Calculated properties

We ran DFT-r2SCAN on Zr8ZnO9 (P1) (middle pair) and found that its density of states within about 0.4 eV of the Fermi level is 0.267 states/eV per atom.

We ran rMS-RPBEl on V_Ti^{0} (site 3 of 3) in ordered Zr1.5Ti1.5TaSi4 (Pm, no. 6) (periodic cell with 32 atoms) and found that its density of states within about 0.4 eV of the Fermi level is 0.424 states/eV per atom.

When a neutral Fe-on-Al antisite (14-fold site) in Fe5Al4Si (P4/mmm) (40-atom cell) is calculated with DFT-r2SCAN, the density of states within about 0.4 eV of the Fermi level is 0.763 states/eV per atom, the spin polarisation near the Fermi level is -37.98 %, the net spin moment of the cell is 14.86 μB and the largest spin moment on one atom is 2.662 μB.

We ran MS-PBEl on TiNb3Al8 (Cm, no. 8) and found that its density of states within about 0.4 eV of the Fermi level is 0.428 states/eV per atom.

When V_Ru^{0} (site 1 of 2) in Ca2Ru2O7 (Imma, no. 74) (periodic cell with 44 atoms) is calculated with r²SCAN+D3(BJ)-ATM, the density of states within about 0.4 eV of the Fermi level is 0.332 states/eV per atom, the spin polarisation near the Fermi level is 40.46 %, the net spin moment of the cell is 8.005 μB and the largest spin moment on one atom is 1.690 μB.

We ran DFT-HSE06 on BaCuSn (P6_3/mmc, no. 194) and found that its density of states within about 0.4 eV of the Fermi level is 0.553 states/eV per atom.

When W substituting for Nb in NbMo5 (C2/m) (1 in 6) is calculated with DFT-HSE06, the density of states within about 0.4 eV of the Fermi level is 0.429 states/eV per atom.

We ran DFT-r2SCAN on O_i^{0} in GdNi2 (Fd-3m, no. 227) (periodic cell with 24 atoms) and found that its density of states within about 0.4 eV of the Fermi level is 0.576 states/eV per atom, its spin polarisation near the Fermi level is 23.91 % and its largest spin moment on one atom is 7.166 μB.

When Fe_Nb in Nb4O5 (P4_2/nmc, no. 137) (1-in-16 replacement) is calculated with mBEEF (remark: doubtful: the cells may be in different spin or electronic states, so their differences needn't come from the stated change), the density of states within about 0.4 eV of the Fermi level is 0.273 states/eV per atom.

When MgSc3N (P1) is calculated with WC, the density of states within about 0.4 eV of the Fermi level is 0.984 states/eV per atom.

When S substituting for O (next to 4 Ga) in CuGa5O8 (F-43m) (1 in 16) is calculated with DFT (LDA), the density of states within about 0.4 eV of the Fermi level is 0.297 states/eV per atom, the net spin moment of the cell is 0.000 μB and the largest spin moment on one atom is 0.000 μB.

When PdAl3 (P21/m) is calculated with HISS, the density of states within about 0.4 eV of the Fermi level is 0.202 states/eV per atom.

We ran DFT (LDA) on Li_Ru in Ru2Al3 (I4/mmm, no. 139) (x_Li = 25%) and found that its density of states within about 0.4 eV of the Fermi level is 0.361 states/eV per atom.

When Zn_Sn (site 3 of 3) in Mg6Sn5Bi (C2/m, no. 12) (1-in-10 replacement) is calculated with DFT (LDA), the density of states within about 0.4 eV of the Fermi level is 0.392 states/eV per atom.

We ran HISS on V_Zr^{0} in ordered Zr0.5Ti0.5Fe (P4/mmm, no. 123) (periodic cell with 32 atoms) (remark: doubtful: the average over energy may be far from the value at the Fermi level itself, and can even change the other way) and found that its density of states within about 0.4 eV of the Fermi level is 0.259 states/eV per atom.

We ran r²SCAN+SOC on Ir_Pt (12-fold site) in Pt5InGe (P4/mmm, no. 123) (1-in-20 replacement) and found that its density of states within about 0.4 eV of the Fermi level is 0.504 states/eV per atom.